Ti-Ru compound Ti₃Ru (space group Fm3̄m, no. 225), tantalum substituting for titanium (next to 4 Ru and 4 Ti), 1 in every 24 substituted | r²SCAN+rVV10 | density of states within about 0.4 eV of the Fermi level 0.834 states/eV per atom | spin polarisation near the Fermi level -3.87 % | net spin moment of the cell 22.44 μB | largest spin moment on one atom 1.369 μB